| crystal | space group | case | functional | remark | result |
|---|---|---|---|---|---|
| PbS2Sn | Pmc2_1, no. 26 | (110) surface plane, film thickness 8.9 Å | DFT-PBE | - | conduction band minimum below the vacuum level 3.50 eV |
| ordered Ga0.5Al1.5O3 | R3, no. 146 | Cd dopant on a Ga site, site fraction 1/4 | DFT-PBEsol | - | length of lattice vector a 4.872 angstrom; lattice parameter c 13.20 angstrom; mean dopant-site bond length (CN = 6) 2.189 angstrom; relative change in volume per atom 2.259 % |
| A15 Nb3Pb | Pm-3n | - | DFT-PBE | doubtful | DOS near EF (about ±0.4 eV) 1.051 states/eV per atom |
| AgAlCu | Imm2, no. 44 | (100) surface plane, film thickness 9.1 Å | DFT-PBEsol | - | E_vac − EF 4.38 eV |
| AgCl4In | C2/m, no. 12 | nanosheet, 2 ML | DFT (LDA) | - | conduction band minimum below the vacuum level 5.09 eV |
| Ag5HgO6Sb | P-31c, no. 163 | neutral Sb on the Ag site (3-fold site), relative to the pure elements, supercell of 26 atoms | r2SCAN+rVV10 | doubtful: it includes the strain energy of another functional's geometry | defect formation enthalpy ΔHf -0.11 eV |
| S2SeZr | Pm, no. 6 | nanosheet, 1-layer | DFT (LDA) | doubtful | conduction band minimum below the vacuum level 5.10 eV |
| ordered Sc0.25In0.25Ga0.5N | Imma, no. 74 | - | DFT-PBEsol | - | mean atomic volume 10.7 Å^3/atom |
| ordered InSe0.75S0.25 | Cm, no. 8 | nanosheet, 2 ML | HSE06@PBE | doubtful | conduction band minimum below the vacuum level 4.32 eV |
| Ru2PtNi | P4mm | (110) surface, 7.6 Å film | DFT-PBE | - | E_vac − EF 5.08 eV |
| C6Ta5Zr | P-3m1, no. 164 | N dopant on a C site (site 1 of 3), site fraction 1/24 | PET-OMAD-S (machine-learned potential) | - | substitutional energy -1.14 eV |
| Mo4Te3SSe4 | - | sheet | DFT (LDA) | - | direction-averaged hole mass mh (harmonic mean) 0.679 m_e |
| MnP-type GeNi | - | (100) surface plane, film thickness 8.0 Å | DFT-PBEsol | - | E_vac − EF 4.71 eV |
| NbO4V | Cmmm, no. 65 | - | optB88-vdW | - | net magnetic moment μ 0.31 Bohr magnetons per atom |
| HfS2Se6Sn3 | P3m1, no. 156 | I dopant on a Se site (site 3 of 6), site fraction 1/18 | PET-OMat-S+D3(BJ) (machine-learned potential) | - | substitutional energy 0.04 eV |
| MoN6Ti5 | C2/m, no. 12 | (100) surface plane, film thickness 13.4 Å | PET-OMat-S (machine-learned potential) | - | specific surface energy 2.41 J/m² |